DFT results

* LaHf2Ir2 [I4/mmm]: vdW-DF-cx density of states within about 0.4 eV of the Fermi level 0.786 states/eV per atom
* Ta3Pt4 [I4/mmm], (110) facet, 7.1 Å thin film: HSE06 calculated band gap 0.00 eV
* Sc3Hf4Zr4 [P-1]: SG4 density of states within about 0.4 eV of the Fermi level 1.422 states/eV per atom
* BaHOBr [Pnma], (010) facet, 6.5 Å thin film: PBEsol ionization potential 5.79 eV
* Cd2Zn3Se5 [I-4m2], (100) facet, 8.2 Å thin film: HSE06 ionization potential 6.23 eV
* NbRu2Cu [P4/mmm], neutral Va_Ru, 32-site supercell: BEEF-vdW density of states within about 0.4 eV of the Fermi level 0.904 states/eV per atom
* scandium oxychloride (ScOCl) [Pmmn], ultrathin sheet, layer number N = 1: r²SCAN+D3(BJ) cleavage energy 0.22 J/m²
* BiSb3S3Te3 [Pm], ultrathin sheet, number of layers: 2: r²SCAN+D3(BJ) cleavage energy 0.29 J/m²
* BaSrCrO4 [P21/m], (010) surface, 8.7 Å film: PBEsol surface energy 0.54 J/m²
* HfZr2S6 [P-31m]: PET-OMat-S+D3(BJ) (machine-learned potential) volume 21.7 Å³ per atom
* Sc2In3Ga3N8 [Cm], neutral Va_N (site 6 of 8), 32-site supercell: HSE06 (remark: doubtful: the moment doesn't fit the electron count, so bands are partly filled on this k-mesh) calculated widest gap near the Fermi level 1.901 eV, calculated gap between filled and empty levels 0.000 eV, net spin moment of the cell 0.559 μB, largest spin moment on one atom 0.038 μB
* PtCuAl [F-43m]: PBEsol lowest optical phonon at the zone centre (negative if imaginary) 185.8 cm⁻¹
* Ti5Al11 [P4mm], neutral Ti_Al (site 1 of 7), 32-atom supercell, Ti-rich conditions: optB88-vdW (remark: doubtful: it includes the strain energy of another functional's geometry) formation energy -0.24 eV
* Rh3Sn [Pm-3m]: PBEsol formation energy -0.25 eV per atom
* Ag8AlGa5 [Pm]: BEEF-vdW (remark: doubtful: it includes the strain energy of another functional's geometry) formation energy 0.03 eV per atom
* Lu3ScHfN4 [Cm]: PBEsol density of states within about 0.4 eV of the Fermi level 0.314 states/eV per atom, energy of mixing from Sc4HfN4 and Lu4HfN4 in the I4/m structure 10.27 meV/atom
* Pb3Sn2Se4Te [R3m]: r2SCAN mean electron effective mass 0.17 electron masses
* MgCd5ZnTe7 [R3m]: HSE06 calculated widest gap near the Fermi level 1.649 eV, calculated gap between filled and empty levels 1.649 eV
* Sc4AsTe3 [I4/mmm], (100) facet, 8.5 Å thin film: r²SCAN+SOC work function 3.18 eV
* AgCu7 [I4/mmm], (100) surface, 9.1 Å film: r2SCAN mean distance to the nearest neighbour 2.491 Å, distance between the film's outermost nuclei 7.654 Å, shortest distance between two atoms 2.427 Å
* InAl3P4 [Cm], (010) facet, 7.9 Å thin film: r²SCAN+D4 electron affinity 3.68 eV
* Y2C3N6 [P-1], Au_Y, on 1 of 6 sublattice sites: GW (G₀W₀@r²SCAN) (remark: doubtful) calculated widest gap near the Fermi level 1.682 eV
* Ba2SrAg [Pnma], (010) surface, 5.5 Å film: PBEsol work function 2.32 eV
* YFeGe2 [R-3m], neutral Va_Y, 32-site supercell: N12 (remark: not the ground state) density of states within about 0.4 eV of the Fermi level 0.885 states/eV per atom, spin polarisation near the Fermi level -31.54 %, largest spin moment on one atom 1.681 μB
* MgPb2S2Se [P-3m1]: r²SCAN+rVV10 volume 24.1 Å³ per atom
* Li3SrTa4O12 [Im-3], Zn substituting for Li, 1 in 6: r²SCAN+D3(BJ)-ATM density of states within about 0.4 eV of the Fermi level 0.175 states/eV per atom
* B2PAs [I-42d], (110) facet, 8.2 Å thin film: PBEsol calculated band gap 0.46 eV
* Ba2MgGa7 [P-4m2], Ag_Mg, on 1 of 4 sublattice sites: r2SCAN substitution energy 0.29 eV
* Nb4AsP3 [Cm]: PBEsol (remark: doubtful: the average over energy may be far from the value at the Fermi level itself, and can even change the other way) density of states within about 0.4 eV of the Fermi level 0.271 states/eV per atom
* Rh4Ge3Si [Pm], Pb_Ge (site 3 of 3), on 1 of 12 sublattice sites: HSE06 density of states within about 0.4 eV of the Fermi level 0.302 states/eV per atom
* Fe5Rh, (100) slab, around 13 angstroms thick, outermost iron swapped out for copper: PBEsol net magnetic moment 1.66 μB per atom
* RbP2H3O6 [P-1]: HSE06 calculated widest gap near the Fermi level 7.432 eV, calculated gap between filled and empty levels 7.432 eV